{"formula": "2H-SiC", "sg": "P63mc", "case": "started as wurtzite", "xc": "SevenNet-l3i5+D3(BJ) (machine-learned potential)", "energy relative to the P3m1 structure [meV/atom]": 1.11}